r²SCAN predicts that substitutional In on the P site at the P-core 30° Shockley partial in indium phosphide (F-43m) (Burgers vector 1/6⟨112⟩, line along ⟨110⟩, glide plane (111), core structure: glide set, with its core atoms paired along the line, one defect per 16.7 Å of line) has a shortest interatomic distance from In in the bulk crystal (charge state +1) of 2.83 angstrom, a Lowdin charge of In, bulk defect in charge state +1 of -0.04 e and a Hirshfeld magnetic moment of In in the bulk in charge state +1 of 0.80 Bohr magnetons.